Calculated properties

Crystal, System, Theory, Remark, Result
amorphous Si₃N₄ slab bearing 4.3 NH₂ and 4.3 NH per square nanometer of surface, "etch step (*N)2(*NH)Si(NH2) + HF(g) + NH3(g) → (*N)(*NH)SiF(NH2) + *NH + NH3(g) (HF breaking the Si-N back bond (to *N), with NH3 as the proton's relay), at the Si that starts bonded to N at 1.71, N at 1.71, N at 1.81 and N at 1.85 Å, whose 1.81 Å bond breaks, 1.16 nm² cell", RPBE//r²SCAN+rVV10, "not checked against measurements; a proton is already shared or passed in the adsorbed state; one patch of a glass that a learned potential made; one site of one small amorphous model; the surface is metastable, as it has a lower form", co-adsorption energy of both molecules before reaction (negative if bound) -0.92 eV
amorphous SiO2 with 4.1 OH per nm², "etch step (*O)2Si(OH)2 + HF(g) + HF(g) → (*O)2SiF(OH) + HF(g) + H2O(g) (HF replacing OH, with a second HF as the proton's relay), at a site where one Si atom starts bonded to O at 1.60, O at 1.63, O at 1.64, O at 1.64 Å, 1.45 nm² cell", rev-vdW-DF2//r²SCAN+rVV10, "not checked against measurements; one patch of a glass that a learned potential made; one site of one small amorphous model; the surface is metastable, as it has a lower form", "co-adsorption energy of both molecules before reaction (negative if bound) -1.25 eV; reaction energy (from the separated reactants to the separated products) -0.13 eV; reaction energy (from the separated reactants to the separated products, at the best site found) -0.27 eV; reaction energy (from the separated reactants to the adsorbed products, before desorption) -0.94 eV; desorption energy of both gaseous products 0.81 eV"
Ge(111) with a monolayer of H (one on each outermost Ge atom), "etch step (*Ge)2GeF2 + HF(g) + H2O(g) → (*Ge)GeF3 + *GeH + H2O(g) (HF breaking the Ge-Ge back bond, with H2O as the proton's relay; once the site has reacted with 1 HF), 1.25 nm² cell", HSE06-D3(BJ)//r²SCAN+rVV10, not checked against measurements, "co-adsorption energy of both molecules before reaction (negative if bound) -0.92 eV; reaction energy (from the separated reactants to the separated products) 0.06 eV; reaction energy (from the separated reactants to the adsorbed products, before desorption) -0.14 eV; desorption energy of the gaseous product 0.20 eV"